- Tl3PbCl5 (P41): r²SCAN+rVV10 and r²SCAN largest longitudinal e 0.66 C/m², largest longitudinal d 24.1 pC/N, size of hydrostatic d 9.7 pC/N, largest longitudinal g 76.1 mV m/N, largest thickness coupling k2 3.6 %, largest clamped film e31f 0.28 C/m²
- Ag2MgSiSe4 (I-42m): r²SCAN+rVV10 and r²SCAN largest longitudinal e 0.27 C/m², largest longitudinal d 7.9 pC/N, largest shear d 14.1 pC/N, size of hydrostatic d 0.0 pC/N, largest longitudinal g 101 mV m/N, largest thickness coupling k2 1.2 %
- Fe2P-type BaI2: r²SCAN+rVV10 and r²SCAN largest longitudinal e 0.43 C/m², largest longitudinal d 22.0 pC/N, largest shear d 43.9 pC/N, size of hydrostatic d 0.0 pC/N, largest longitudinal g 202 mV m/N, largest thickness coupling k2 4.7 %
- Ge4Se9 (Pca21, no. 29): r²SCAN+rVV10 and r²SCAN largest longitudinal e 0.05 C/m², largest longitudinal d 4.2 pC/N, largest shear d 9.6 pC/N, size of hydrostatic d 2.5 pC/N, largest longitudinal g 64.1 mV m/N, largest thickness coupling k2 0.2 %
- MgGaAlSe4 (I-4, no. 82): r²SCAN+rVV10 and r²SCAN largest longitudinal e 0.20 C/m², largest longitudinal d 3.3 pC/N, largest shear d 8.8 pC/N, size of hydrostatic d 0.0 pC/N, largest longitudinal g 46.5 mV m/N, largest thickness coupling k2 0.6 %
- Cu2Ga2Te3Se (C2): r²SCAN+rVV10 and r²SCAN largest longitudinal e 0.12 C/m², largest longitudinal d 1.5 pC/N, largest shear d 2.5 pC/N, size of hydrostatic d 0.3 pC/N, largest longitudinal g 12.7 mV m/N, largest thickness coupling k2 0.1 %
- IrSbS (Pca21, no. 29): r2SCAN meta-GGA largest longitudinal e 0.18 C/m², largest longitudinal d 0.7 pC/N, largest shear d 1.8 pC/N, size of hydrostatic d 0.4 pC/N, largest longitudinal g 4.2 mV m/N, largest thickness coupling k2 0.1 %
- Tl3PO4 (P63): r2SCAN meta-GGA largest longitudinal e 0.38 C/m², largest longitudinal d 8.3 pC/N, largest shear d 5.1 pC/N, size of hydrostatic d 12.5 pC/N, largest longitudinal g 51.3 mV m/N, largest thickness coupling k2 2.2 %